Simulation summary

PBEsol run on Al1 C3 Nb6 Si2 (Cmcm, #63) finished: excess enthalpy over a mechanical mixture of P63/mmc Nb2AlC and P63/mmc Nb2SiC = 10.80 meV/atom
r²SCAN+rVV10 run on Al1 C6 Nb12 Si5 (P-62m, #189) (remark: doubtful: it includes the strain energy of another functional's geometry) finished: excess enthalpy over a mechanical mixture of P63/mmc Nb2AlC and P63/mmc Nb2SiC = 10.62 meV/atom